Calculated properties

According to rev-vdW-DF2//r2SCAN+rVV10, O3/α-cristobalite SiO2(101) with 4.9 Si–CH3 nm⁻² (coverage 0.61 per nm², reacted: CH3O3 (with CH3 from the surface, on Si)) (remark: not checked against measurements; other products may be lower) has a reactive adsorption energy from the gas (negative if exothermic) of -2.59 eV.

At the RPBE-D3//r2SCAN+rVV10 level, CH2 adsorbed on Si(100)-(2×1), with one OH and one H on each dimer, and every OH on the same side of the row (coverage 0.85 per nm², reacted: its C on 2 Si, inserted into a surface bond, and in the surface 1 Si-Si bond opened) (remark: not checked against measurements; other products may be lower) shows a reactive adsorption energy from the gas (negative if exothermic) of -4.75 eV.

According to r2SCAN+rVV10, acetylacetone (enol) adsorbed on aminated monoclinic HfO2(001), with 3.8 bridging NH2 and 3.8 bridging OH per nm² (coverage 0.95 per nm², reacted: split into C5H7O2 (on Hf) and H (on N), 1 O-H bond opened) (remark: not checked against measurements; the surface is metastable, as it has a lower form; other products may be lower) has a reactive adsorption energy from the gas (negative if exothermic) of -1.90 eV.

According to r2SCAN+rVV10, AlMe2Cl adsorbed on bare amorphous Al2O3 (coverage 0.90 per nm², reacted: split into AlC2H6 (on Al and O) and Cl (on Al), 1 Al-Cl bond opened) (remark: not checked against measurements; one small patch, and a learned potential made the glass; counts from the monomer, though the vapour can be largely dimers; other products may be lower) has a reactive adsorption energy from the gas (negative if exothermic) of -3.29 eV.